{"compound": "hydroxylated m-HfO2(-111) slab with 2.3 singly coordinated and 2.3 bridge-bonded OH groups per nm² of surface", "system": "adsorbed product of the step O-H* + O-Zr(C5H5)(NMe2)2* → (O)2Zr(C5H5)(NMe2)* + HNMe2 (earlier: ZrCp(NMe2)3 binds at O-H and loses NMe2 as HNMe2), adsorption density 0.76 nm⁻²", "method": "r2SCAN on r2SCAN+rVV10 geometries", "remark": "the product may have lower forms", "shift of the vacuum level by the adsorbate (relative to the adsorbate-free surface) [eV]": -0.32}
{"compound": "(101) face of alpha-cristobalite SiO2 carrying 4.9 hydroxyls per square nanometre as single silanols", "system": "intact adsorbed InMe2Cl, adsorption density 0.61 nm⁻²", "method": "r2SCAN on r2SCAN+rVV10 geometries", "shift of the vacuum level by the adsorbate (relative to the adsorbate-free surface) [eV]": -0.05}